DFT results

crystal & symmetry & case & theory & result \\
\hline
Hf1 N6 Zr5 & C2/m & - & r2SCAN & bulk modulus K 266 GPa \\
chalcopyrite lithium gallium selenide & - & - & r2SCAN's bands fitted to HSE06's (with spin-orbit coupling) & SOC-included HSE06 gap of the input bands 3.14 eV \\
Ba2 Mn2 O1 Sb2 & P6_3/mmc & - & r2SCAN+rVV10 & highest magnetic moment on any atom 3.67 μB; saturation magnetisation μ_0M_s 0.00 T; energy by which FM order is favored over the best competing order -109 meV per magnetic atom \\
Al1 Ca3 Ga3 & Imm2 & spin-orbit: if heavy & r2SCAN & electrical resistivity due to phonon scattering at 300 K in the direction of highest conductivity (r²SCAN plus any spin-orbit coupling correction) 29.79 micro-ohm cm; maximum-to-minimum directional resistivity ratio from r2SCAN with any spin-orbit coupling correction 4.10; phonon contribution to the electrical resistivity at 77 K (Ziman formula) 11.34 micro-ohm cm; (1/ρ)(dρ/dT) of the phonon-limited resistivity at 300 K in r2SCAN with any SOC correction 0.347 % per K; Drude relaxation time at 300 K (r2SCAN, with any spin-orbit correction) 5.0 fs; ω_p (r2SCAN + SOC correction, if any) 4.22 eV \\
Re3 Ta5 & Im-3m & (310)-oriented surface & r2SCAN & γ_surf 3.7 J m-2 \\
orthorhombic GeS & Pnma & - & phonons at Γ and the response to a field (r2SCAN+rVV10) & static dielectric constant used in AMSET 18.0; effective phonon energy for polar optical scattering 36 meV \\
RuPtBe2 & Fm-3m & - & r2SCAN+rVV10 & net spin moment 0.0 μ_B/atom \\
Be2 P4 Si1 Sn1 & I-4 & - & HSE06 & calculated band gap 1.6 eV \\
B4 magnesium sulfide & - & - & PBEsol & minimum principal strain per unit electric field along the polar axis -7.9 pC/N; largest squared coupling factor of the thickness-shear mode 12.9 %; max. clamped-film piezoelectric constant e31,f 0.67 C/m²; largest ratio of the squared effective piezoelectric coefficient e31,f to the absolute permittivity 6.3 GPa; clamped-film sensing figure of merit 9.5 GV/m \\
NdFe2Al & Pmma & (001) surface & r2SCAN+rVV10 & work function 3.3 eV \\
chalcopyrite ZnGeSb2 & - & (213)-oriented surface & PBEsol & γ_surf 0.6 J m-2 \\
LaTc2Ge2 & C2/m & - & r2SCAN & electrical resistivity due to phonon scattering at 300 K in the direction of highest conductivity, calculated with r²SCAN 65.67 micro-ohm cm \\